Computed values

GaLa6Sn2 (P-62m)
functional: DFT-r2SCAN
m(Ga): -0.11 μB
m(Sn): -0.07 μB

Pr(NH2SO3)3·2H2O (P-1)
functional: r²SCAN+rVV10
E_form: -1.3 eV/atom

F6FeNiRb (P312)
functional: r²SCAN+U shifted to the HSE06 gap
RI at 589 nm (polarization ⊥ c): 1.47
nc(589 nm): 1.45

diaspore-type HO2Sc
functional: r²SCAN shifted to the HSE06 gap
long-wavelength limit of the optical refractive index n∞: 1.84
ion-clamped dielectric constant: 3.39
refractive index at 589 nm: 1.87
long-wavelength birefringence: 0.047
optical birefringence at 589 nm: 0.050
Abbe coefficient: 47